Computed values

Zn2Pd3O8 (R-3m), no spin
functional: r2SCAN+U
D_calc: 6.55 g/cc

Al2Si13P2S2 (P-4m2)
functional: HSE06+D3
theoretical E_gap: 0.64 eV

Cu2Na4O3 (Cmcm)
functional: r2SCAN+U
net magnetic moment μ: 0.00 μ_B/atom

Ge13Se3 (Cmcm), temperature: 300
functional: r2SCAN
remark: without scattering by electrons
Tr(κL)/3 of the isotopically pure material at 300 K (BTE, r2SCAN functional): 6.46 W/(m K)

V2SrBaO6 (P4/mmm)
functional: r2SCAN
largest local moment: 0.83 μB
μ_0M_s: 0.20 T
absolute value of the spin polarization at EF: 100 %
ferromagnetic stabilization energy relative to the lowest competing magnetic order: 8 meV per magnetic atom

Mg2As2Te2S3 (P-3m1)
functional: r2SCAN+rVV10
shear modulus: 26 GPa
Young's modulus E: 66 GPa

melanotekite (Fe2Pb2Si2O9)
functional: r2SCAN+U
D_calc: 6.18 g/cc
formation energy ΔEcp relative to the most competing phases: 0 meV atom⁻¹
experiment: density 6.3 g/cm³ (melanotekite, X-ray density, pure Fe end member)

YN (P63/mmc), temperature: 300
functional: Boltzmann equation in PET-MAD, on a structure that the potential relaxed and DFT didn't
average lattice thermal conductivity at 300 K from the Boltzmann transport equation with a machine-learned potential: 9.70 W/(m K)
κL along the highest-κL direction (BTE, MLIP, 300 K): 11.87 W/(m K)
phonon thermal conductivity κph in the direction where it is lowest, from the Boltzmann equation with an ML potential at 300 K: 8.62 W/(m K)
max-to-min anisotropy ratio of the phonon thermal conductivity at 300 K from BTE calculations with a machine-learned force field: 1.38
direction-averaged LTC in the isotopically pure limit at 300 K (MLP-based phonon BTE): 9.70 W/(m K)
phonon ⟨Γ/ω⟩ at 300 K (MLIP, BTE): 3.05 %

Mo3CsO8 (P-3m1)
functional: r2SCAN+U
largest local moment: 1.65 μB
μ_0M_s: 0.00 T
ferromagnetic stabilization energy relative to the lowest competing magnetic order: -10 meV per magnetic atom

Al3Mg (R-3m)
functional: PBEsol
atomic volume: 17.6 Å³ per atom

AlLuO3 perovskite
functional: r2SCAN
BTE-calculated LTC along the a axis at 300 K using r2SCAN: 10.37 W/(m K)
r2SCAN lattice thermal conductivity κL in the b direction at 300 K from the phonon Boltzmann equation: 11.55 W/(m K)
c-axis phonon thermal conductivity κph at T = 300 K (Boltzmann transport equation, r²SCAN meta-GGA): 11.40 W/(m K)
phonon mean free path at 50% cumulative lattice thermal conductivity at 300 K (BTE, r2SCAN): 93.0 nm
Tr(κL)/3 of the isotopically pure material at 300 K (BTE, r2SCAN functional): 11.14 W/(m K)
τ_4ph⁻¹/τ_tot⁻¹ for heat-carrying modes (r2SCAN-BTE, T = 300 K): 5.8 %
experiment: thermal conductivity 11 W/(m K) (perovskite, single crystal, undoped, approximate literature average)

BeCu2SiS4 (Pmn21)
functional: HSE06
theoretical E_gap: 2.74 eV

Pb3Ge10Te10S3 (R3), temperature: 300
functional: Boltzmann equation in PET-MAD, on a structure that the potential relaxed and DFT didn't
average lattice thermal conductivity at 300 K from the Boltzmann transport equation with a machine-learned potential: 0.83 W/(m K)
κL along the highest-κL direction (BTE, MLIP, 300 K): 1.00 W/(m K)
phonon thermal conductivity κph in the direction where it is lowest, from the Boltzmann equation with an ML potential at 300 K: 0.49 W/(m K)
max-to-min anisotropy ratio of the phonon thermal conductivity at 300 K from BTE calculations with a machine-learned force field: 2.04
direction-averaged LTC in the isotopically pure limit at 300 K (MLP-based phonon BTE): 0.83 W/(m K)
phonon ⟨Γ/ω⟩ at 300 K (MLIP, BTE): 2.73 %

Cu2GeSb (P-6m2)
functional: r2SCAN
atomic volume: 17.4 Å³ per atom

SnZnK2 (110) (Cmcm)
functional: r2SCAN
surface energy per unit area: 0.30 J/m²

Cs2I4O11 (P21), temperature: 300
functional: HSE06
lattice thermal conductivity along the c axis at 300 K (BTE, HSE06): 0.62 W/(m K)

PS2 (P-3m1)
functional: optB86b-vdW
D_calc: 2.90 g/cc
formation energy ΔEcp relative to the most competing phases: 95 meV atom⁻¹
electronic density of states at the Fermi level N(EF): 0.37 per eV per atom

TaBaN2 (P4/nmm)
functional: PBEsol
atomic volume: 16.7 Å³ per atom

MnMgRb2F6 (Fm-3m), temperature: 300
functional: Boltzmann equation in r2SCAN+U
mean phonon Γ/ω at 300 K (r2SCAN+U BTE): 3.11 %
off-diagonal share of the phonon thermal conductivity at 300 K in an r2SCAN+U BTE calculation: 11.57 %

NbOI2 (C2)
functional: r2SCAN+rVV10
net magnetic moment μ: 0.00 μ_B/atom

Hf3Ge (P42/n), gap: HSE06
functional: Meep, on r2SCAN
mask-induced best-focus difference between two pitches: 5.8 nm
contrast for dense lines and spaces on the mask: 96.7 %

ZrPbS3 (001) (Pnma)
functional: r2SCAN+rVV10
surface energy per unit area: 0.74 J/m²

CH (P63/mmc)
functional: r2SCAN+rVV10
atomic volume: 6.8 Å³ per atom

Ti2GdRbO6 (Cmc21)
functional: HSE06
E_form: -3.06 eV per atom